First-principles data

r²SCAN+rVV10 gives PbCl2 (space group Pca21) a calculated density of 5.42 g/cm³, an E_hull (compound itself excluded from the hull) of 27 meV per atom and a cohesive energy per atom of 3.35 eV atom⁻¹. In the lab, PbCl2 (Pnma) shows a density of 5.85 g/cm³ (specific gravity) and a cohesive energy of 191 kcal/mol (298 K).

PBE gives monoclinic aluminum metaborate (AlB3O6) (space group C2, #5) a calculated density of 1.32 g/cm³, an E_hull (compound itself excluded from the hull) of 37 meV per atom and a cohesive energy per atom of 6.60 eV atom⁻¹.

r2SCAN gives Li4SiO4 (space group Cmcm) a calculated density of 2.48 g/cm³, an E_hull (compound itself excluded from the hull) of -33 meV per atom and a cohesive energy per atom of 5.03 eV atom⁻¹. Measurements on Li4SiO4 (P21/m) find a density of 2350 kg/m³ (298 K, theoretical density).

PBE predicts that orthorhombic Sn2Pt3Mg3Lu (space group Amm2, #38) has a calculated density of 9.84 g/cm³, an E_hull (compound itself excluded from the hull) of 55 meV per atom, a cohesive energy per atom of 4.26 eV atom⁻¹ and an electronic density of states at the Fermi level N(E_F) of 0.47 per eV per atom.